DFT-r2SCAN gives an O atom (bonded to 1 In, 1 Ga and 1 Zn; 3.19 Å from the defect) at an O vacancy holding one H (charge +1; as H on metal; the missing O was bonded to 1 Ga and 3 Zn; nearest metals Ga at 1.7 Å, Zn at 2.0 Å, Zn at 2.3 Å, Zn at 2.6 Å and Ga at 3.8 Å) in low-density a-InGaZnO4 (ρ = 4.75 g/cm³) (remark: such values missed their lab check; a learned potential made the glass) a ¹⁷O NMR quadrupolar coupling parameter C_Q of 5.79 MHz and a ηQ of 0.05.